Simulation summary

rev-vdW-DF2 gives the reaction Rh(acac)3* → Rh(acac)2* + acac* on Rh(211) (acac: acetylacetonate) (remark: DFT didn't follow the whole path) a length of the breaking Rh-O bond in the transition state of 2.10 Å, an absolute value of the transition-state imaginary frequency, frozen slab of 101 cm-1, a net QTAIM charge on the adsorbate in the transition state of -0.70 e and a change in forward activation energy on including zero-point energy of -0.12 eV.
HSE06 on r2SCAN+rVV10 geometries gives polar orthorhombic HfO2 with Si substituting for 6.25% of the cations ((111)-oriented film at +1% epitaxial strain, biaxial, one Hf30Si2O64 special quasirandom structure, uniform switching in which polar layers become spacers and vice versa) a computed electronic band gap (at the transition state) of 6.5 eV.
PBEsol ΔSCF on r2SCAN+rVV10 geometries predicts that an O atom (bonded to C, and to Mo of the surface) of intact adsorbed RuCpEt(CO)2 on Mo(110) slab with a p(2×1) array of O adatoms in threefold-coordinated hollows (½ monolayer) (coverage 0.89 × 10¹⁴ cm⁻²) (remark: its lab check passed, but had no case like this) has a BE(O 1s) relative to the Fermi edge with single-line experimental calibration of 531.56 eV.
r2SCAN+rVV10 predicts that NH3 adsorbed on a full inhibitor layer of acetic acid (bound by AcOH + OH* → C2H3O2* + H2O; 0.7 per nm²) on methyl-functionalized amorphous SiO2 (model of SiOCH) with 2.8 Si-CH3/nm² and 1.4 OH/nm² (supercell area of 1.45 nm²) (remark: one patch of a glass that a learned potential made; the slab may have a lower form) has a minimum interatomic distance between N of the adsorbed molecule and Si of the substrate surface of 2.01 Å, a minimum interatomic distance between H of the adsorbed molecule and O of the substrate surface of 1.94 Å and a net charge of the adsorbed molecule by Bader charge analysis of 0.04 e.
rev-vdW-DF2 gives the band of the bend of SiH bonded to three Si (4 modes per cell) at the reacting site before the step BH3(g) → BH2* + H* (at two bonded surface atoms (bare Si and bare Si)) on otherwise H-covered Si(110) (1.3 nm² cell) (remark: not checked against measurements) an IR intensity per cell from the dynamic dipole normal to the surface of 2.5 km/mol.
r2SCAN molecular dynamics gives one impact of a neutral 6.8 eV Xe atom on adsorbate-free Pt(111) (θ_i = 45° from the normal, impact parameters b_1 = 1.63 Å and b_2 = 1.95 Å (both top-layer Pt), T_s = 0 K) (remark: not checked against measurements; one trajectory, not a mean) a number of broken bonds remaining in the slab of 0.00.
RPBE//rev-vdW-DF2 predicts that the reaction step RhF6* + Al(CH3CH(CH2)CH3)2* → RhF5* + Al(CH3CH(CH2)CH3)2F* on RhAl(110) with both Al and Rh in the terminating layer (remark: a lower minimum lies just before the saddle; further bonds break past the saddle; the top lies below the separated reactants or products) has an activation barrier with respect to the separately adsorbed reactants of -1.00 eV.
DFT-HSE06 predicts that an O vacancy near the interface of Al2O3 on 4H-SiC(0001) (2.2 Å into the amorphous Al2O3 from interface 2, the C face, (000-1), of 4H-SiC against Al2O3, at a site bonded to 3 Al) (remark: one site in one model; shallow levels aren't counted; includes a wider rearrangement of the stack; a lower structure may be missing) has a most stable defect charge state at the valence-band edge of 4H-SiC of 2 e and a stable defect charge in the n-type limit (E_F = E_CBM) of 4H-SiC of 0.00 e.
DFT-HSE06 gives the oxygen self-interstitial paired with the oxygen self-interstitial in bixbyite In2O3 (charge +1, spin 1/2, about C1 symmetry, nucleus: O with 1 O at 1.33 Å and 2 In at 2.23 to 2.28 Å, 1.33 Å from the atom with the most spin) a local p-channel spin population (PAW-sphere projection) of 0.290 electrons.
ωB97M-V//ωB97X-D3(BJ) gives the gas-phase dissociation MeC≡CMe⁺ → CH3CCCH2 + H⁺ (parent molecule: 2-butyne) (remark: not checked against measurements) a fragmentation energy at 0 K of 8.04 eV.
r2SCAN+rVV10//rev-vdW-DF2 predicts that CCC(CH3)CO* → CCC(CH2)CO* + H* on Ru(10-15) (remark: not checked against measurements) has a surface reaction energy ΔE, each adsorbate in its own cell of -0.09 eV.
harmonic transition-state theory on r2SCAN+rVV10//rev-vdW-DF2 predicts that the bond scission of adsorbed CHOH that gives CH* and OH* on the Si-terminated (110) surface of Mo5Si3 (remark: the same calculation in rev-vdW-DF2 missed its lab check on barriers) has a log10 of the forward rate coefficient in s⁻¹ at 200 °C of 12.9, a log10 of the forward rate coefficient in s⁻¹ at 300 °C of 12.9, a log10 of the forward rate coefficient in s⁻¹ at 400 °C of 12.9 and a log10 of the reverse reaction rate per site in s⁻¹ at unit coverages and 300 °C of -1.6.
r2SCAN ΔSCF on r2SCAN+rVV10 geometries predicts that a C atom (bonded to 2 H, O and C) of intact adsorbed EtOH on a-HfO2 functionalized with OH at 6.7 groups/nm² (coverage 0.84 × 10¹⁴ cm⁻²) (remark: not checked against measurements; one small patch, and a learned potential made the glass) has a core-level C 1s binding-energy shift (relative to C bonded to 2 H, O and C in gaseous EtOH) of -0.93 eV, an initial-state part of the C 1s shift (relative to C bonded to 2 H, O and C in gaseous EtOH) of 0.58 eV and a final-state (screening) part of the C 1s shift (relative to C bonded to 2 H, O and C in gaseous EtOH) of -1.51 eV.
DFT-r2SCAN gives an H atom (neighbours Zn at 1.71 Å (which has 3 O), In at 1.80 Å (5 O); nearest O at 2.51 and 2.54 Å; H at 2.09 Å) at an O vacancy holding two H (charge 0; as two H on metals; the missing O was bonded to 3 In and 1 Zn; nearest metals In at 2.1 Å, Zn at 2.1 Å, In at 2.2 Å, In at 2.6 Å and Zn at 2.9 Å) in indium zinc oxide (amorphous, 1 In per 3 Zn) (remark: such values missed their lab check, which had only other elements; a learned potential made the glass) a ²H quadrupolar coupling constant (C_Q) of 0.070 MHz and a quadrupole asymmetry parameter η of 0.24.
HSE06-D3(BJ)//r2SCAN+rVV10 gives the etch step *In + *OH + HCl(g) → *In-Cl + H2O(g) (HCl turning OH into H2O, with its Cl going to In) on amorphous InGaZnO4 slab with an areal density of 6.9 OH per nm² (cell area 1.16 nm²) (remark: not checked against measurements; no saddle was found; one patch of a glass that a learned potential made; the barrier from the intact adsorbed state is unknown; the surface is metastable, as it has a lower form) an overall activation barrier including product desorption (maximum energy increase from any state to a subsequent one) of 0.43 eV.
RPBE//rev-vdW-DF2 gives CH3CCH adsorbed on Ni-terminated δ-Ni2Si(100) (axes b < a < c) (remark: the same calculation in rev-vdW-DF2 missed its lab check) a binding energy to the surface (negative if bound) of -1.13 eV and an E_f (vs. CH4(g), H2(g)) of 3.84 eV.
r2SCAN+rVV10 predicts that HfCl4 adsorbed on bare tetragonal SrTiO3(001) with TiO2 termination (not dissociated, surface concentration 0.83E14 cm-2) (remark: not checked against measurements; the real surface's reconstruction is left out) has a ΔE_ads (negative means binding) of -5.33 eV.
transition-state theory on ωB97M-V//r2SCAN+rVV10 gives the reaction N-H* + Hf(NO3)4 → N-Hf(NO3)3* + HNO3 at a full inhibitor layer of acetic acid (bound by AcOH + NH2* → C2H3O2* + NH3; 4.3 per nm²), less one molecule per cell, on amorphous Si3N4 surface with 4.3 NH2 nm⁻² and 4.3 NH nm⁻² (supercell area 1.16 nm², p_gas = 10 Pa) (remark: not checked against measurements; its edge-sharing tetrahedra may be unusually reactive; one patch of a glass that a learned potential made; the slab has a lower form; with estimated vibrations) an activation energy of the reaction from the adsorbed state, from the local Arrhenius slope at 250 °C of 1.43 eV, a decadic logarithm of the rate coefficient in s⁻¹ for reaction out of the adsorbed state at 250 °C of -0.7, a log10 of the rate constant of the reverse reaction in s⁻¹ at 250 °C of 5.0, an Arrhenius desorption energy E_des of the gaseous product, T = 250 °C of 0.57 eV, a log10 k_des (k_des in s⁻¹) for the gaseous product at 250 °C of 11.4 and a log10 of the fraction of impinging molecules that react at 250 °C of -5.8.
RPBE//rev-vdW-DF2 gives the reaction Ni(dmap)2* → Ni(dmap)* + dmap* on Si-terminated NiSi2(111) (dmap: 1-dimethylamino-2-propoxide) (remark: this method puts whole depositions too far uphill) a surface reaction energy ΔE, each adsorbate in its own cell of -3.08 eV.
DFT-r2SCAN predicts that wurtzite AlN with B on 8.33% of the cation sites and La on 8.33% of the cation sites (stress-free, one quasi-random Al40B4La4N48 cell) (remark: the same calculation in r2SCAN+rVV10 missed its lab check) has a thickness-extensional coupling factor squared, k_t² of 7.6 %.
harmonic transition-state theory on rev-vdW-DF2 gives CH2NH2* → CHNH2* + H* on Ir(111) (remark: this method missed its lab check on barriers) a log10 of the forward rate coefficient in s⁻¹ at 200 °C of 8.6, a log10 of the forward rate coefficient in s⁻¹ at 300 °C of 9.3, a log10 of the forward rate coefficient in s⁻¹ at 400 °C of 9.8 and a log10 of the reverse reaction rate per site in s⁻¹ at unit coverages and 300 °C of 7.1.
DFT-r2SCAN gives an interstitial O2 molecule in amorphous In-Ga oxide (In:Ga = 3:1) (at a site beside a void where it rests at charge 0 as a triplet O2 molecule, with O bonded to In at 2.64 Å, and O bonded to no metal) (remark: a learned potential made the glass; not checked against measurements, and a related check on crystals missed; one site in one model) a (0/2−) charge transition level below the CBM of 0.22 eV, a (0/−) charge transition level below the CBM of 0.32 eV and a (−/2−) charge transition level below the CBM of 0.13 eV.
DD-r2SCAN predicts that W on Si's site in 4H-SiC (P63mc) (in its lowest form at each charge) (remark: not checked against measurements) has a lowest principal elastic dipole moment at charge 0 (positive sign: defect expands the lattice) of 8.1 eV, a median of the three elastic dipole tensor eigenvalues for the defect with charge 0 (positive when the crystal tends to expand) of 13.4 eV and an elastic dipole tensor, max. principal value (q = 0, > 0 for expansion) of 13.4 eV.
ωB97X-D3(BJ) gives gaseous Rh(SiH3)(CO)3 (name: tricarbonyl(silyl)rhodium) a largest angle subtended at Rh by C and Si of 179 degrees.